Simulation summary

ordered Mg0.5Zn0.5O (No. 160) / DFT (PBE) (remark: without LO-TO splitting) / maximum zone-center phonon frequency (no LO-TO splitting) 530 cm^-1
Pb2HfNbO6 (No. 107) / SevenNet-0 (machine-learned potential) (remark: without LO-TO splitting) / maximum zone-center phonon frequency (no LO-TO splitting) 700 cm^-1
MgAgHgSn (No. 216) / PET-OMAD-S (machine-learned potential) (remark: without LO-TO splitting) / maximum zone-center phonon frequency (no LO-TO splitting) 153 cm^-1
germanium monoselenide, atomically thin sheet / MACE-MPA-0 (machine-learned potential) (remark: doubtful: it relaxed to a cell whose proportions differ from the given one's by over 8%; without LO-TO splitting) / maximum zone-center phonon frequency (no LO-TO splitting) 222 cm^-1
CaZrAl8 (No. 12) / PET-OMat-S (machine-learned potential) (remark: without LO-TO splitting) / maximum zone-center phonon frequency (no LO-TO splitting) 335 cm^-1
rock-salt titanium mononitride (No. 225), +1.5% biaxial strain in the (001) plane / PET-MAD-S 1.6 (machine-learned potential) (remark: without LO-TO splitting) / maximum zone-center phonon frequency (no LO-TO splitting) 547 cm^-1
K2PbIF6 (No. 225) / PET-MAD-S 1.6 (machine-learned potential) (remark: without LO-TO splitting) / maximum zone-center phonon frequency (no LO-TO splitting) 478 cm^-1
perovskite potassium nickel trifluoride / DFT (PBE) (remark: doubtful; without LO-TO splitting) / maximum zone-center phonon frequency (no LO-TO splitting) 416 cm^-1; vs experiment: highest zone-centre phonon 458 cm⁻¹ (cubic perovskite, highest of three infrared-active f1u modes, infrared absorption)
WPt3 (No. 139), -1.5% biaxial strain in the (001) plane / PET-OMat-S (machine-learned potential) (remark: without LO-TO splitting) / maximum zone-center phonon frequency (no LO-TO splitting) 186 cm^-1
K4BiAsO5 (No. 38) / MACE-MPA-0 (machine-learned potential) (remark: without LO-TO splitting) / maximum zone-center phonon frequency (no LO-TO splitting) 751 cm^-1
ordered HfS1.5Se0.5, atomically thin sheet, +3% uniaxial strain in its plane, at right angles to a shortest lattice vector / r2SCAN meta-GGA (remark: without LO-TO splitting) / maximum zone-center phonon frequency (no LO-TO splitting) 321 cm^-1
Sr2ScTaO6 (No. 15), +1.5% biaxial strain in the (001) plane, other dimensions held / MACE-MPA-0 (machine-learned potential) (remark: without LO-TO splitting) / maximum zone-center phonon frequency (no LO-TO splitting) 761 cm^-1